First-principles data

| formula | theory | fraction of atoms exchanged into the seed layer [%] |
|---|---|---|
| Al/Al(100) (ε = −2%, T = 240 K, F = 0.5 ML/s) | PBE hop and exchange barriers with kinetic Monte Carlo | 0.0 |